First-principles data

Task: estimate the DFT (r2SCAN) result for Ge on Si's site next to interstitial C in diamond cubic Si (space group Fd-3m) (charge +1, Cs symmetry).
Answer: bond length C-Si (the shortest at the defect, 64-site cell, one k-point) 1.768 Å and net spin moment 1 μB